First-principles data

| compound | case | method | remark | distance from Ti to its nearest bonded O neighbour [Å] | maximum Ti–O bond length [Å] | substrate–adsorbate bond distance d(Ti–O) [Å] |
|---|---|---|---|---|---|---|
| anatase TiO2(101) fluorinated to 5.2 terminal and 5.2 bridging F per nm² | surface Ti atom (bonded to 5 O, and to O of the adsorbate; 2.6 Å below the adsorbate-free surface's top heavy atom) beside reacted MoO2Cl2 (turned into Cl2FMoO2 (with F from the slab, on F and Ti)), adsorbate coverage of 0.86 per nm² | r2SCAN+rVV10 | other products may be lower | 1.94 | 1.98 | 1.94 |